Calculated properties

BaZnPF (space group P4/nmm), holes by r²SCAN+SOC (remark: The undoped crystal's own electrons and holes change the coefficient by 10 μV/K or more up to 10¹⁸ per cm³ at 600 K and up to 10¹⁹ at 900 K, and the second set's often at heavier doping and lower temperature too. Those values hang on the gap, and on giving electrons and holes the same relaxation time. r2SCAN usually makes a gap too narrow. HSE06 gives these bands a gap of 1.19 eV) -> Seebeck coefficient α for a doping density of 1e+18/cm³ at 900 K 9 μV/K, Seebeck coefficient α for a doping density of 1e+19/cm³ at 900 K 456 μV/K, Seebeck coefficient α for a doping density of 1e+20/cm³ at 900 K 304 μV/K, Seebeck coefficient α for a doping density of 1e+21/cm³ at 900 K 108 μV/K
tetragonal LaYO₂Te (space group I4mm) by r2SCAN -> static dielectric constant 22.1
Ba3LaInO6 (space group R-3c) by r2SCAN -> per-axis rms displacement of Ba atoms from equilibrium at 298 K 0.087 Å, per-axis rms displacement of La atoms from equilibrium at 298 K 0.077 Å, per-axis rms displacement of In atoms from equilibrium at 298 K 0.072 Å, per-axis rms displacement of O atoms from equilibrium at 298 K 0.100 Å
Mg4P6N12S (space group I-43m), electrons by r²SCAN+SOC -> Seebeck coefficient α for a doping density of 1e+18/cm³ at 600 K -492 μV/K, Seebeck coefficient α for a doping density of 1e+19/cm³ at 600 K -296 μV/K, Seebeck coefficient α for a doping density of 1e+20/cm³ at 600 K -123 μV/K
orthorhombic MgSiN₂ (space group Pna2₁) by r2SCAN -> highest electromechanical coupling k² in the thickness-shear mode 8.9 %, maximum effective transverse piezoelectric coefficient e31,f 1.29 C/m2, energy-harvesting figure of merit FOM_max 18.6 GPa
rhombohedral bismuth magnesium telluride (Bi₂MgTe₄) (space group R3̄m), conduction electrons by HSE06+SOC -> maximum S²σ/τ at 300 K for abs(S) ≥ 100 μV/K 1.6 ×10¹⁰ W/(m K² s), maximum S²σ/τ at 600 K for abs(S) ≥ 100 μV/K 4.3 ×10¹⁰ W/(m K² s), maximum S²σ/τ at 900 K for abs(S) ≥ 100 μV/K 17 ×10¹⁰ W/(m K² s)
orthorhombic LiAl(CN₂)₂ (space group Pbcn) by r2SCAN -> conduction-band Fröhlich electron–phonon coupling constant 2.71, polaron binding energy for electrons 212 meV, effective LO phonon energy ħω_LO 78 meV
tetragonal bismuth indium tantalum oxide (BiInTaO₆) (space group P4₂nm) by r2SCAN (remark: has imaginary modes; may be too low, without LO-TO splitting) -> maximum phonon frequency 782 cm^-1